{"compound": "Sc3AsTe3", "space_group": "P21/m", "method": "DFT (PBEsol)", "bulk modulus [GPa]": 50}
{"compound": "Zr3Ir2RhGa3", "space_group": "P-62m, no. 189", "method": "rev-vdW-DF2", "remark": "doubtful: it includes the strain energy of another functional's geometry", "heat of formation [eV per atom]": -0.86}